First-principles data

crystal  space group  system  theory  remark  result
Br3Cs2CuFr2  Cmmm  -  r²SCAN  -  ΔE_f -1.4 eV/atom
At2Cd  -  two-dimensional (2D) nanosheet  HSE  -  electron affinity (EA) 3.6 eV
O12SiTi5  P1  -  GGA-PBEsol  -  average distance from Ti to its 4 nearest neighbors 1.808 angstrom
Al9BaFe2  P6/mmm  V(Al)⁰ (10-fold site), 24-atom cell, from the pure elements  LDA  doubtful: it includes the strain energy of another functional's geometry  formation energy 2.2 eV
As4In7P3  R3m  V(In)⁰ (site 2 of 7), 42-atom cell  r²SCAN  doubtful  cell spin magnetic moment 0.944 μB
KAlTi2O6  C2/c  (110) surface, 13.5 Å film  GGA-PBEsol  -  γ_surf 0.7 J m⁻²
NbPt2Pd6  C2/m  (001) surface, 11.8 Å film  PET-OMat-S (machine-learned potential)  -  γ_surf 1.4 J m⁻²
K2HgGeI6  R3  Cl substituting for I (next to 1 Ge), 1 in 24  r²SCAN  -  ΔE_sub -0.7 eV
C2SiTa  Cm  P(C) (site 5 of 8), 1 in 24  r²SCAN  -  unit cell dimension a 5.562 angstrom; unit cell dimension b 3.222 angstrom; lattice parameter c 22.34 angstrom; average distance from the impurity site to the 4 nearest atoms 2.353 angstrom; relative change in volume per atom 1.760 %
SrLaAgIn  F-43m  -  r²SCAN-L  -  near-Fermi-level density of states (DOS, window half-width ≈ 0.2 eV) 0.755 states/eV per atom; average Fermi velocity 3.915 10⁵ m/s
CoCuNi  P4mm  (110) surface plane, 3.5 Å film  EAM (force field)  -  γ_surf 1.9 J m⁻²
lakargiite (CaO3Zr)  -  (001) surface plane, 8.3 Å film  MACE-MPA-0 (machine-learned potential)  -  γ_surf 1.1 J m⁻²
D019 Fe3Sn  P63/mmc  Zn(Fe), 1 in 18  r²SCAN  -  near-Fermi-level density of states (DOS, window half-width ≈ 0.4 eV) 0.528 states/eV per atom; spin polarization near the Fermi level -33.33 %; cell spin magnetic moment 45.58 μB; max. atomic spin moment m_s 2.825 μB
Al2Co3Ga2  R-3m  (0001) surface plane, 12.8 Å film  r²SCAN  -  work function Φ 4.9 eV
BaCaGaIr  R3m  -  r²SCAN  -  unit cell dimension a 4.321 angstrom; lattice parameter c 24.31 angstrom
ordered Ba0.5Sr0.5AgZn  P-3m1  (11-20) surface plane, 4.6 Å film  HSE  -  work function Φ 3.2 eV